Calculated properties

Compound, Symmetry, System, Theory, Remark, Result
MoRu, P-6m2, "(0001) biaxial strain, ε = -0.8%", PET-MAD-S 1.6 (machine-learned potential), -, mean atomic volume 14.5 A^3/atom
MnAgP, P-62m, -, r²SCAN, not the ground state, average DOS within approximately ±0.2 eV of the Fermi level 0.366 states/eV per atom; spin polarization P close to the Fermi level -42.58 %; maximum spin magnetic moment on a single atom 4.320 μ_B